Relaxed structures from a DFT study of these cases, among others:
- the reaction H(surface) + HF(g) → F(surface) + H2(g) on diamond(100)-(2×1), with one H on each dimer atom, after replacing 1.0 H per nm² by F
- the reaction H(surface) + 1/2 F2(g) → F(surface) + 1/2 H2(g) on diamond(100)-(2×1), with one H on each dimer atom, after replacing 1.0 H per nm² by F
- the removal of one surface atom as CF(g) on diamond(100)-(2×1), with one H on each dimer atom, after replacing 1.0 H per nm² by F
- the removal of one surface atom as CH(g) on diamond(100)-(2×1), with one H on each dimer atom
- the reaction H(surface) + HF(g) → F(surface) + H2(g) on diamond(100)-(2×1), with one H on each dimer atom, after replacing 4.0 H per nm² by F
- the reaction H(surface) + 1/2 F2(g) → F(surface) + 1/2 H2(g) on diamond(100)-(2×1), with one H on each dimer atom, after replacing 4.0 H per nm² by F
- the removal of one surface atom as CF(g) on diamond(100)-(2×1), with one H on each dimer atom, after replacing 4.0 H per nm² by F
- the removal of one surface atom as CF2(g) on diamond(100)-(2×1), with one H on each dimer atom, after replacing 4.0 H per nm² by F

They can include metastable forms and reference structures, such as a clean host or a free molecule. Learned potentials proposed many of the starting structures, and made any amorphous part.

The surface at one coverage (C128FH31), relaxed in r2SCAN+rVV10 with the first 64 atoms held:
160
Lattice="10.0616 0 0 0 10.0616 0 0 0 28" pbc="T T F"
H 0 0.053 2.001
H 2.515 0.054 2
H 5.031 0.055 2
H 7.546 0.054 2
H 0 2.539 2.028
H 2.516 2.54 2.028
H 5.031 2.541 2.029
H 7.546 2.54 2.028
H 0 5.085 2
H 2.516 5.085 2
H 5.031 5.085 2.001
H 7.546 5.085 2
H 0 7.57 2.028
H 2.517 7.57 2.029
H 5.031 7.57 2.028
H 7.544 7.57 2.029
C 0 0.473 3.012
C 2.515 0.473 3.011
C 5.031 0.474 3.012
C 7.546 0.473 3.011
C 0 2.096 3.029
C 2.515 2.097 3.029
C 5.031 2.097 3.03
C 7.546 2.097 3.029
C 0 5.504 3.012
C 2.515 5.504 3.012
C 5.031 5.504 3.012
C 7.546 5.504 3.012
C 0 7.127 3.03
C 2.516 7.127 3.03
C 5.031 7.127 3.029
C 7.546 7.127 3.03
C 1.258 0.11 3.818
C 3.773 0.11 3.818
C 6.288 0.11 3.818
C 8.804 0.11 3.818
C 1.258 2.446 3.843
C 3.773 2.446 3.844
C 6.289 2.446 3.844
C 8.804 2.446 3.843
C 1.258 5.141 3.818
C 3.773 5.141 3.819
C 6.288 5.141 3.819
C 8.804 5.141 3.818
C 1.258 7.477 3.843
C 3.774 7.477 3.843
C 6.288 7.477 3.843
C 8.804 7.477 3.843
C 1.258 3.808 4.638
C 3.773 3.808 4.638
C 6.289 3.808 4.638
C 8.804 3.808 4.638
C 1.258 8.839 4.638
C 3.773 8.839 4.638
C 6.288 8.839 4.638
C 8.804 8.839 4.638
C 1.258 1.258 4.823
C 3.773 1.258 4.823
C 6.288 1.258 4.823
C 8.804 1.258 4.823
C 1.258 6.289 4.823
C 3.773 6.289 4.824
C 6.288 6.289 4.824
C 8.804 6.289 4.823
C 0 3.809 5.563
C 2.515 3.808 5.563
C 5.031 3.808 5.563
C 7.546 3.808 5.563
C 0 8.84 5.563
C 2.516 8.839 5.563
C 5.031 8.84 5.562
C 7.546 8.839 5.563
C 0 1.261 5.675
C 2.515 1.261 5.675
C 5.031 1.261 5.675
C 7.546 1.261 5.675
C 0 6.292 5.675
C 2.516 6.291 5.675
C 5.031 6.291 5.675
C 7.546 6.291 5.675
C 0 2.556 6.457
C 2.515 2.555 6.457
C 5.031 2.555 6.457
C 7.546 2.556 6.457
C 0 7.587 6.457
C 2.515 7.586 6.457
C 5.031 7.587 6.456
C 7.546 7.586 6.457
C 0 0.009 6.569
C 2.515 0.009 6.568
C 5.031 0.009 6.568
C 7.546 0.009 6.568
C 0 5.04 6.569
C 2.515 5.039 6.569
C 5.031 5.038 6.569
C 7.546 5.039 6.569
C 1.258 2.559 7.309
C 3.773 2.558 7.308
C 6.289 2.558 7.308
C 8.804 2.559 7.309
C 1.258 7.589 7.309
C 3.774 7.592 7.308
C 6.287 7.592 7.308
C 8.804 7.589 7.309
C 1.258 0.009 7.494
C 3.772 0.011 7.493
C 6.289 0.011 7.493
C 8.804 0.009 7.494
C 1.258 5.04 7.495
C 3.774 5.037 7.495
C 6.288 5.037 7.495
C 8.803 5.04 7.495
C 1.258 1.371 8.29
C 3.773 1.371 8.289
C 6.289 1.371 8.289
C 8.804 1.371 8.29
C 1.258 3.707 8.314
C 3.774 3.705 8.314
C 6.288 3.705 8.314
C 8.804 3.707 8.314
C 1.259 6.402 8.29
C 3.771 6.399 8.289
C 6.291 6.399 8.289
C 8.803 6.402 8.29
C 1.258 8.739 8.313
C 3.772 8.743 8.313
C 6.29 8.743 8.313
C 8.804 8.739 8.313
C 0 1.722 9.103
C 2.516 1.722 9.103
C 5.031 1.721 9.102
C 7.546 1.722 9.103
C 0 3.344 9.12
C 2.516 3.344 9.121
C 5.031 3.341 9.122
C 7.546 3.344 9.121
C 0 6.753 9.104
C 2.516 6.755 9.108
C 5.031 6.769 9.078
C 7.546 6.755 9.108
C 0 8.375 9.12
C 2.515 8.377 9.121
C 5.031 8.379 9.114
C 7.546 8.377 9.121
H 0 1.283 10.106
H 2.516 1.282 10.105
H 5.031 1.28 10.104
H 7.546 1.282 10.105
H 0 3.761 10.132
H 2.519 3.763 10.132
H 5.031 3.762 10.129
H 7.543 3.763 10.132
H 0 6.314 10.107
H 2.517 6.318 10.108
H 7.545 6.318 10.108
H 0 8.793 10.132
H 2.516 8.794 10.132
H 5.031 8.752 10.143
H 7.545 8.794 10.132
F 5.031 6.221 10.368

The surface at one coverage (C128FH31), relaxed in r2SCAN+rVV10 with the first 64 atoms held:
160
Lattice="10.0616 0 0 0 10.0616 0 0 0 28" pbc="T T F"
H 0 0.053 2.001
H 2.515 0.054 2
H 5.031 0.055 2
H 7.546 0.054 2
H 0 2.539 2.028
H 2.516 2.54 2.028
H 5.031 2.541 2.029
H 7.546 2.54 2.028
H 0 5.085 2
H 2.516 5.085 2
H 5.031 5.085 2.001
H 7.546 5.085 2
H 0 7.57 2.028
H 2.517 7.57 2.029
H 5.031 7.57 2.028
H 7.544 7.57 2.029
C 0 0.473 3.012
C 2.515 0.473 3.011
C 5.031 0.474 3.012
C 7.546 0.473 3.011
C 0 2.096 3.029
C 2.515 2.097 3.029
C 5.031 2.097 3.03
C 7.546 2.097 3.029
C 0 5.504 3.012
C 2.515 5.504 3.012
C 5.031 5.504 3.012
C 7.546 5.504 3.012
C 0 7.127 3.03
C 2.516 7.127 3.03
C 5.031 7.127 3.029
C 7.546 7.127 3.03
C 1.258 0.11 3.818
C 3.773 0.11 3.818
C 6.288 0.11 3.818
C 8.804 0.11 3.818
C 1.258 2.446 3.843
C 3.773 2.446 3.844
C 6.289 2.446 3.844
C 8.804 2.446 3.843
C 1.258 5.141 3.818
C 3.773 5.141 3.819
C 6.288 5.141 3.819
C 8.804 5.141 3.818
C 1.258 7.477 3.843
C 3.774 7.477 3.843
C 6.288 7.477 3.843
C 8.804 7.477 3.843
C 1.258 3.808 4.638
C 3.773 3.808 4.638
C 6.289 3.808 4.638
C 8.804 3.808 4.638
C 1.258 8.839 4.638
C 3.773 8.839 4.638
C 6.288 8.839 4.638
C 8.804 8.839 4.638
C 1.258 1.258 4.823
C 3.773 1.258 4.823
C 6.288 1.258 4.823
C 8.804 1.258 4.823
C 1.258 6.289 4.823
C 3.773 6.289 4.824
C 6.288 6.289 4.824
C 8.804 6.289 4.823
C 0 3.809 5.563
C 2.515 3.809 5.564
C 5.031 3.809 5.564
C 7.546 3.809 5.563
C 0 8.839 5.563
C 2.516 8.839 5.563
C 5.031 8.839 5.563
C 7.546 8.839 5.563
C 0 1.261 5.675
C 2.515 1.261 5.675
C 5.031 1.261 5.675
C 7.546 1.26 5.674
C 0 6.292 5.675
C 2.515 6.292 5.675
C 5.031 6.292 5.675
C 7.546 6.292 5.675
C 0 2.556 6.457
C 2.515 2.556 6.457
C 5.031 2.556 6.457
C 7.546 2.555 6.455
C 0 7.587 6.457
C 2.515 7.586 6.457
C 5.031 7.587 6.457
C 7.546 7.587 6.457
C 0 0.008 6.568
C 2.515 0.008 6.569
C 5.031 0.008 6.568
C 7.546 0.008 6.568
C 0 5.04 6.569
C 2.515 5.039 6.57
C 5.031 5.04 6.569
C 7.546 5.04 6.569
C 1.258 2.558 7.309
C 3.773 2.558 7.309
C 6.29 2.556 7.307
C 8.803 2.556 7.307
C 1.258 7.589 7.308
C 3.773 7.589 7.309
C 6.288 7.589 7.308
C 8.804 7.589 7.308
C 1.258 0.008 7.494
C 3.773 0.009 7.494
C 6.288 0.007 7.493
C 8.805 0.007 7.493
C 1.257 5.04 7.495
C 3.773 5.04 7.495
C 6.289 5.043 7.494
C 8.803 5.043 7.494
C 1.258 1.371 8.289
C 3.773 1.371 8.29
C 6.287 1.367 8.289
C 8.805 1.367 8.289
C 1.256 3.706 8.314
C 3.774 3.706 8.314
C 6.286 3.71 8.313
C 8.806 3.71 8.312
C 1.257 6.402 8.29
C 3.773 6.402 8.29
C 6.289 6.404 8.29
C 8.803 6.404 8.29
C 1.258 8.738 8.313
C 3.773 8.738 8.313
C 6.288 8.738 8.313
C 8.804 8.738 8.313
C 0 1.719 9.104
C 2.515 1.721 9.103
C 5.031 1.719 9.104
C 7.546 1.718 9.097
C -0.001 3.341 9.125
C 2.515 3.344 9.121
C 5.031 3.341 9.125
C 7.546 3.329 9.094
C 0 6.752 9.104
C 2.515 6.752 9.103
C 5.031 6.752 9.104
C 7.546 6.755 9.105
C 0 8.375 9.12
C 2.515 8.375 9.12
C 5.031 8.375 9.12
C 7.546 8.376 9.119
H -0.001 1.279 10.106
H 2.515 1.28 10.105
H 5.032 1.279 10.106
H 7.546 1.321 10.117
H 2.515 3.763 10.132
H 5.033 3.759 10.134
H 10.059 3.758 10.134
H 2.515 6.312 10.106
H 5.034 6.311 10.105
H 7.546 6.31 10.102
H 10.058 6.311 10.105
H -0.001 8.794 10.131
H 2.515 8.794 10.131
H 5.032 8.794 10.131
H 7.546 8.796 10.13
F 7.546 3.853 10.394

The surface at one coverage (C128F4H28), relaxed in r2SCAN+rVV10 with the first 64 atoms held:
160
Lattice="10.0616 0 0 0 10.0616 0 0 0 28" pbc="T T F"
H 0 0.053 2.001
H 2.515 0.054 2
H 5.031 0.055 2
H 7.546 0.054 2
H 0 2.539 2.028
H 2.516 2.54 2.028
H 5.031 2.541 2.029
H 7.546 2.54 2.028
H 0 5.085 2
H 2.516 5.085 2
H 5.031 5.085 2.001
H 7.546 5.085 2
H 0 7.57 2.028
H 2.517 7.57 2.029
H 5.031 7.57 2.028
H 7.544 7.57 2.029
C 0 0.473 3.012
C 2.515 0.473 3.011
C 5.031 0.474 3.012
C 7.546 0.473 3.011
C 0 2.096 3.029
C 2.515 2.097 3.029
C 5.031 2.097 3.03
C 7.546 2.097 3.029
C 0 5.504 3.012
C 2.515 5.504 3.012
C 5.031 5.504 3.012
C 7.546 5.504 3.012
C 0 7.127 3.03
C 2.516 7.127 3.03
C 5.031 7.127 3.029
C 7.546 7.127 3.03
C 1.258 0.11 3.818
C 3.773 0.11 3.818
C 6.288 0.11 3.818
C 8.804 0.11 3.818
C 1.258 2.446 3.843
C 3.773 2.446 3.844
C 6.289 2.446 3.844
C 8.804 2.446 3.843
C 1.258 5.141 3.818
C 3.773 5.141 3.819
C 6.288 5.141 3.819
C 8.804 5.141 3.818
C 1.258 7.477 3.843
C 3.774 7.477 3.843
C 6.288 7.477 3.843
C 8.804 7.477 3.843
C 1.258 3.808 4.638
C 3.773 3.808 4.638
C 6.289 3.808 4.638
C 8.804 3.808 4.638
C 1.258 8.839 4.638
C 3.773 8.839 4.638
C 6.288 8.839 4.638
C 8.804 8.839 4.638
C 1.258 1.258 4.823
C 3.773 1.258 4.823
C 6.288 1.258 4.823
C 8.804 1.258 4.823
C 1.258 6.289 4.823
C 3.773 6.289 4.824
C 6.288 6.289 4.824
C 8.804 6.289 4.823
C 0 3.809 5.563
C 2.515 3.809 5.563
C 5.031 3.809 5.563
C 7.546 3.809 5.563
C 0 8.84 5.563
C 2.516 8.84 5.563
C 5.031 8.84 5.563
C 7.546 8.839 5.563
C 0 1.261 5.674
C 2.515 1.261 5.675
C 5.031 1.261 5.675
C 7.546 1.261 5.675
C 0 6.292 5.675
C 2.515 6.292 5.675
C 5.031 6.291 5.676
C 7.546 6.292 5.675
C 0 2.555 6.456
C 2.515 2.556 6.457
C 5.031 2.557 6.456
C 7.546 2.556 6.458
C 0 7.586 6.456
C 2.515 7.587 6.457
C 5.031 7.587 6.456
C 7.546 7.587 6.457
C 0 0.009 6.569
C 2.515 0.008 6.569
C 5.031 0.008 6.569
C 7.546 0.008 6.569
C 0 5.04 6.569
C 2.515 5.039 6.569
C 5.031 5.038 6.569
C 7.546 5.039 6.569
C 1.257 2.556 7.309
C 3.774 2.561 7.309
C 6.288 2.561 7.309
C 8.805 2.556 7.309
C 1.257 7.587 7.309
C 3.774 7.591 7.309
C 6.288 7.591 7.309
C 8.805 7.587 7.309
C 1.258 0.01 7.494
C 3.773 0.007 7.494
C 6.289 0.007 7.494
C 8.803 0.01 7.494
C 1.258 5.041 7.494
C 3.773 5.038 7.495
C 6.289 5.038 7.495
C 8.804 5.041 7.494
C 1.259 1.369 8.292
C 3.77 1.368 8.288
C 6.292 1.368 8.288
C 8.802 1.369 8.292
C 1.261 3.709 8.312
C 3.772 3.708 8.316
C 6.29 3.708 8.316
C 8.801 3.709 8.312
C 1.259 6.4 8.292
C 3.77 6.399 8.288
C 6.292 6.399 8.288
C 8.802 6.4 8.292
C 1.261 8.74 8.312
C 3.772 8.739 8.316
C 6.29 8.739 8.316
C 8.801 8.74 8.312
C 0 1.721 9.103
C 2.515 1.723 9.11
C 5.031 1.735 9.079
C 7.546 1.723 9.111
C 0 3.331 9.095
C 2.515 3.343 9.128
C 5.031 3.344 9.119
C 7.546 3.343 9.128
C 0 6.752 9.103
C 2.515 6.754 9.111
C 5.031 6.766 9.079
C 7.546 6.754 9.111
C 0 8.362 9.095
C 2.515 8.374 9.128
C 5.031 8.375 9.119
C 7.546 8.374 9.128
H 0 1.321 10.118
H 2.515 1.284 10.109
H 7.547 1.284 10.109
H 5.031 3.721 10.143
H 2.516 3.759 10.135
H 7.546 3.759 10.135
H 2.515 6.316 10.11
H 7.547 6.316 10.11
H 0 6.352 10.118
H 2.516 8.79 10.135
H 5.031 8.752 10.143
H 7.546 8.79 10.135
F 5.031 1.177 10.359
F 0 3.863 10.386
F 5.031 6.208 10.359
F 0 8.894 10.386

The surface at one coverage (C128F8H24), relaxed in r2SCAN+rVV10 with the first 64 atoms held:
160
Lattice="10.0616 0 0 0 10.0616 0 0 0 28" pbc="T T F"
H 0 0.053 2.001
H 2.515 0.054 2
H 5.031 0.055 2
H 7.546 0.054 2
H 0 2.539 2.028
H 2.516 2.54 2.028
H 5.031 2.541 2.029
H 7.546 2.54 2.028
H 0 5.085 2
H 2.516 5.085 2
H 5.031 5.085 2.001
H 7.546 5.085 2
H 0 7.57 2.028
H 2.517 7.57 2.029
H 5.031 7.57 2.028
H 7.544 7.57 2.029
C 0 0.473 3.012
C 2.515 0.473 3.011
C 5.031 0.474 3.012
C 7.546 0.473 3.011
C 0 2.096 3.029
C 2.515 2.097 3.029
C 5.031 2.097 3.03
C 7.546 2.097 3.029
C 0 5.504 3.012
C 2.515 5.504 3.012
C 5.031 5.504 3.012
C 7.546 5.504 3.012
C 0 7.127 3.03
C 2.516 7.127 3.03
C 5.031 7.127 3.029
C 7.546 7.127 3.03
C 1.258 0.11 3.818
C 3.773 0.11 3.818
C 6.288 0.11 3.818
C 8.804 0.11 3.818
C 1.258 2.446 3.843
C 3.773 2.446 3.844
C 6.289 2.446 3.844
C 8.804 2.446 3.843
C 1.258 5.141 3.818
C 3.773 5.141 3.819
C 6.288 5.141 3.819
C 8.804 5.141 3.818
C 1.258 7.477 3.843
C 3.774 7.477 3.843
C 6.288 7.477 3.843
C 8.804 7.477 3.843
C 1.258 3.808 4.638
C 3.773 3.808 4.638
C 6.289 3.808 4.638
C 8.804 3.808 4.638
C 1.258 8.839 4.638
C 3.773 8.839 4.638
C 6.288 8.839 4.638
C 8.804 8.839 4.638
C 1.258 1.258 4.823
C 3.773 1.258 4.823
C 6.288 1.258 4.823
C 8.804 1.258 4.823
C 1.258 6.289 4.823
C 3.773 6.289 4.824
C 6.288 6.289 4.824
C 8.804 6.289 4.823
C 0 3.81 5.563
C 2.515 3.808 5.563
C 5.031 3.81 5.563
C 7.546 3.808 5.563
C 0 8.841 5.563
C 2.516 8.839 5.563
C 5.031 8.841 5.563
C 7.546 8.839 5.563
C 0 1.262 5.675
C 2.515 1.26 5.675
C 5.031 1.262 5.675
C 7.546 1.26 5.675
C 0 6.293 5.675
C 2.515 6.291 5.675
C 5.031 6.292 5.676
C 7.546 6.291 5.675
C 0 2.558 6.457
C 2.515 2.554 6.456
C 5.031 2.558 6.457
C 7.546 2.554 6.457
C 0 7.588 6.457
C 2.515 7.585 6.456
C 5.031 7.588 6.457
C 7.546 7.585 6.457
C 0 0.009 6.569
C 2.515 0.007 6.569
C 5.031 0.009 6.569
C 7.546 0.007 6.569
C 0 5.04 6.569
C 2.515 5.038 6.569
C 5.031 5.04 6.569
C 7.546 5.038 6.569
C 1.258 2.559 7.309
C 3.773 2.558 7.309
C 6.289 2.559 7.309
C 8.804 2.558 7.309
C 1.258 7.589 7.309
C 3.773 7.589 7.309
C 6.289 7.589 7.309
C 8.804 7.589 7.309
C 1.258 0.009 7.494
C 3.773 0.009 7.494
C 6.288 0.009 7.494
C 8.804 0.009 7.494
C 1.258 5.04 7.495
C 3.773 5.04 7.495
C 6.288 5.04 7.495
C 8.804 5.04 7.495
C 1.262 1.367 8.29
C 3.769 1.367 8.29
C 6.292 1.367 8.29
C 8.8 1.367 8.29
C 1.254 3.711 8.314
C 3.777 3.711 8.314
C 6.285 3.711 8.314
C 8.808 3.711 8.314
C 1.262 6.398 8.29
C 3.769 6.398 8.29
C 6.292 6.398 8.29
C 8.8 6.398 8.29
C 1.254 8.742 8.314
C 3.777 8.742 8.314
C 6.285 8.742 8.314
C 8.808 8.742 8.314
C 0 1.731 9.086
C 2.515 1.725 9.112
C 5.031 1.731 9.086
C 7.546 1.725 9.112
C 0 3.34 9.129
C 2.515 3.336 9.103
C 5.031 3.34 9.129
C 7.546 3.336 9.104
C 0 6.762 9.086
C 2.515 6.756 9.112
C 5.031 6.762 9.086
C 7.546 6.756 9.112
C 0 8.371 9.129
C 2.515 8.367 9.103
C 5.031 8.371 9.129
C 7.546 8.367 9.103
H 2.515 1.322 10.123
H 7.546 1.322 10.123
H 0 3.721 10.148
H 5.031 3.721 10.148
H 2.515 6.353 10.123
H 7.546 6.353 10.123
H 0 8.752 10.148
H 5.031 8.752 10.148
F 0 1.171 10.352
F 5.031 1.171 10.352
F 2.515 3.869 10.38
F 7.546 3.869 10.38
F 0 6.202 10.352
F 5.031 6.202 10.352
F 2.515 8.9 10.38
F 7.546 8.9 10.38

The surface at one coverage (C128F12H20), relaxed in r2SCAN+rVV10 with the first 64 atoms held:
160
Lattice="10.0616 0 0 0 10.0616 0 0 0 28" pbc="T T F"
H 0 0.053 2.001
H 2.515 0.054 2
H 5.031 0.055 2
H 7.546 0.054 2
H 0 2.539 2.028
H 2.516 2.54 2.028
H 5.031 2.541 2.029
H 7.546 2.54 2.028
H 0 5.085 2
H 2.516 5.085 2
H 5.031 5.085 2.001
H 7.546 5.085 2
H 0 7.57 2.028
H 2.517 7.57 2.029
H 5.031 7.57 2.028
H 7.544 7.57 2.029
C 0 0.473 3.012
C 2.515 0.473 3.011
C 5.031 0.474 3.012
C 7.546 0.473 3.011
C 0 2.096 3.029
C 2.515 2.097 3.029
C 5.031 2.097 3.03
C 7.546 2.097 3.029
C 0 5.504 3.012
C 2.515 5.504 3.012
C 5.031 5.504 3.012
C 7.546 5.504 3.012
C 0 7.127 3.03
C 2.516 7.127 3.03
C 5.031 7.127 3.029
C 7.546 7.127 3.03
C 1.258 0.11 3.818
C 3.773 0.11 3.818
C 6.288 0.11 3.818
C 8.804 0.11 3.818
C 1.258 2.446 3.843
C 3.773 2.446 3.844
C 6.289 2.446 3.844
C 8.804 2.446 3.843
C 1.258 5.141 3.818
C 3.773 5.141 3.819
C 6.288 5.141 3.819
C 8.804 5.141 3.818
C 1.258 7.477 3.843
C 3.774 7.477 3.843
C 6.288 7.477 3.843
C 8.804 7.477 3.843
C 1.258 3.808 4.638
C 3.773 3.808 4.638
C 6.289 3.808 4.638
C 8.804 3.808 4.638
C 1.258 8.839 4.638
C 3.773 8.839 4.638
C 6.288 8.839 4.638
C 8.804 8.839 4.638
C 1.258 1.258 4.823
C 3.773 1.258 4.823
C 6.288 1.258 4.823
C 8.804 1.258 4.823
C 1.258 6.289 4.823
C 3.773 6.289 4.824
C 6.288 6.289 4.824
C 8.804 6.289 4.823
C 0 3.809 5.563
C 2.515 3.807 5.564
C 5.03 3.809 5.563
C 7.546 3.811 5.563
C 0 8.84 5.563
C 2.516 8.837 5.564
C 5.03 8.84 5.563
C 7.546 8.841 5.563
C 0 1.261 5.675
C 2.515 1.259 5.675
C 5.031 1.261 5.675
C 7.546 1.263 5.676
C 0 6.292 5.675
C 2.515 6.29 5.675
C 5.031 6.291 5.675
C 7.546 6.294 5.676
C 0 2.556 6.456
C 2.515 2.551 6.459
C 5.031 2.556 6.456
C 7.546 2.56 6.459
C 0 7.587 6.456
C 2.515 7.582 6.459
C 5.031 7.587 6.456
C 7.546 7.591 6.459
C 0 0.008 6.568
C 2.515 0.006 6.567
C 5.031 0.008 6.568
C 7.546 0.01 6.567
C 0 5.039 6.568
C 2.515 5.037 6.567
C 5.031 5.039 6.568
C 7.546 5.041 6.567
C 1.256 2.555 7.311
C 3.775 2.555 7.311
C 6.287 2.562 7.311
C 8.806 2.562 7.311
C 1.256 7.585 7.311
C 3.775 7.585 7.311
C 6.287 7.593 7.311
C 8.806 7.593 7.311
C 1.259 0.004 7.492
C 3.771 0.004 7.492
C 6.29 0.013 7.492
C 8.802 0.013 7.492
C 1.259 5.035 7.493
C 3.771 5.034 7.493
C 6.29 5.044 7.493
C 8.802 5.044 7.492
C 1.257 1.355 8.291
C 3.774 1.355 8.291
C 6.295 1.37 8.286
C 8.797 1.37 8.286
C 1.264 3.708 8.311
C 3.766 3.708 8.311
C 6.288 3.722 8.317
C 8.805 3.722 8.317
C 1.257 6.386 8.292
C 3.774 6.386 8.292
C 6.295 6.4 8.286
C 8.797 6.401 8.286
C 1.264 8.739 8.311
C 3.766 8.739 8.311
C 6.288 8.753 8.317
C 8.805 8.753 8.317
C 2.515 1.726 9.1
C 5.04 1.723 9.089
C 7.546 1.725 9.113
C 10.053 1.723 9.089
C 0.009 3.34 9.108
C 2.515 3.339 9.13
C 5.022 3.34 9.108
C 7.546 3.339 9.117
C 2.515 6.757 9.1
C 5.04 6.754 9.089
C 7.546 6.756 9.113
C 10.053 6.754 9.089
C 0.009 8.371 9.108
C 2.515 8.37 9.13
C 5.022 8.371 9.108
C 7.546 8.37 9.117
H 7.546 1.318 10.122
H 2.515 3.724 10.147
H 7.547 6.349 10.122
H 2.515 8.755 10.147
F 2.515 1.163 10.347
F 2.515 6.194 10.347
F 5.089 1.254 10.363
F 10.003 1.254 10.363
F 0.059 3.775 10.393
F 4.972 3.775 10.394
F 7.546 3.876 10.376
F 5.089 6.285 10.363
F 10.003 6.285 10.363
F 0.059 8.806 10.393
F 4.972 8.806 10.394
F 7.546 8.907 10.376

The surface at one coverage (C128F16H16), relaxed in r2SCAN+rVV10 with the first 64 atoms held:
160
Lattice="10.0616 0 0 0 10.0616 0 0 0 28" pbc="T T F"
H 0 0.053 2.001
H 2.515 0.054 2
H 5.031 0.055 2
H 7.546 0.054 2
H 0 2.539 2.028
H 2.516 2.54 2.028
H 5.031 2.541 2.029
H 7.546 2.54 2.028
H 0 5.085 2
H 2.516 5.085 2
H 5.031 5.085 2.001
H 7.546 5.085 2
H 0 7.57 2.028
H 2.517 7.57 2.029
H 5.031 7.57 2.028
H 7.544 7.57 2.029
C 0 0.473 3.012
C 2.515 0.473 3.011
C 5.031 0.474 3.012
C 7.546 0.473 3.011
C 0 2.096 3.029
C 2.515 2.097 3.029
C 5.031 2.097 3.03
C 7.546 2.097 3.029
C 0 5.504 3.012
C 2.515 5.504 3.012
C 5.031 5.504 3.012
C 7.546 5.504 3.012
C 0 7.127 3.03
C 2.516 7.127 3.03
C 5.031 7.127 3.029
C 7.546 7.127 3.03
C 1.258 0.11 3.818
C 3.773 0.11 3.818
C 6.288 0.11 3.818
C 8.804 0.11 3.818
C 1.258 2.446 3.843
C 3.773 2.446 3.844
C 6.289 2.446 3.844
C 8.804 2.446 3.843
C 1.258 5.141 3.818
C 3.773 5.141 3.819
C 6.288 5.141 3.819
C 8.804 5.141 3.818
C 1.258 7.477 3.843
C 3.774 7.477 3.843
C 6.288 7.477 3.843
C 8.804 7.477 3.843
C 1.258 3.808 4.638
C 3.773 3.808 4.638
C 6.289 3.808 4.638
C 8.804 3.808 4.638
C 1.258 8.839 4.638
C 3.773 8.839 4.638
C 6.288 8.839 4.638
C 8.804 8.839 4.638
C 1.258 1.258 4.823
C 3.773 1.258 4.823
C 6.288 1.258 4.823
C 8.804 1.258 4.823
C 1.258 6.289 4.823
C 3.773 6.289 4.824
C 6.288 6.289 4.824
C 8.804 6.289 4.823
C 0 3.809 5.563
C 2.515 3.809 5.563
C 5.031 3.809 5.563
C 7.546 3.809 5.563
C 0 8.839 5.563
C 2.516 8.839 5.563
C 5.031 8.839 5.563
C 7.546 8.839 5.563
C 0 1.261 5.675
C 2.515 1.261 5.675
C 5.031 1.261 5.675
C 7.546 1.261 5.675
C 0 6.292 5.675
C 2.515 6.292 5.675
C 5.031 6.291 5.675
C 7.546 6.292 5.675
C 0 2.556 6.459
C 2.515 2.556 6.459
C 5.031 2.555 6.459
C 7.546 2.556 6.459
C 0 7.586 6.459
C 2.515 7.586 6.459
C 5.031 7.586 6.459
C 7.546 7.586 6.459
C 0 0.007 6.566
C 2.515 0.007 6.566
C 5.031 0.007 6.566
C 7.546 0.007 6.566
C 0 5.038 6.566
C 2.515 5.038 6.566
C 5.031 5.038 6.566
C 7.546 5.038 6.566
C 1.258 2.558 7.313
C 3.773 2.558 7.313
C 6.289 2.558 7.313
C 8.804 2.558 7.313
C 1.258 7.589 7.313
C 3.773 7.589 7.313
C 6.288 7.589 7.313
C 8.804 7.589 7.313
C 1.258 0.008 7.49
C 3.773 0.008 7.49
C 6.289 0.008 7.49
C 8.804 0.008 7.49
C 1.258 5.039 7.49
C 3.773 5.039 7.49
C 6.289 5.039 7.49
C 8.804 5.039 7.49
C 1.258 1.358 8.287
C 3.773 1.358 8.287
C 6.289 1.358 8.287
C 8.804 1.358 8.287
C 1.258 3.719 8.314
C 3.773 3.719 8.314
C 6.289 3.719 8.314
C 8.804 3.719 8.314
C 1.258 6.389 8.287
C 3.773 6.389 8.287
C 6.289 6.389 8.287
C 8.804 6.389 8.287
C 1.258 8.75 8.314
C 3.773 8.749 8.314
C 6.289 8.749 8.314
C 8.804 8.749 8.314
C 0 1.72 9.096
C 2.515 1.72 9.096
C 5.031 1.72 9.097
C 7.546 1.72 9.096
C 0 3.342 9.116
C 2.515 3.342 9.116
C 5.031 3.342 9.116
C 7.546 3.342 9.116
C 0 6.751 9.096
C 2.515 6.751 9.097
C 5.031 6.751 9.097
C 7.546 6.751 9.097
C 0 8.373 9.116
C 2.515 8.373 9.116
C 5.031 8.373 9.116
C 7.546 8.373 9.116
F 0 1.249 10.359
F 2.515 1.248 10.359
F 5.031 1.248 10.359
F 7.546 1.249 10.359
F 0 3.778 10.391
F 2.515 3.778 10.391
F 5.031 3.778 10.391
F 7.546 3.778 10.391
F 0 6.279 10.359
F 2.515 6.279 10.359
F 5.031 6.279 10.359
F 7.546 6.279 10.359
F 0 8.809 10.391
F 2.515 8.809 10.391
F 5.031 8.809 10.391
F 7.546 8.809 10.391
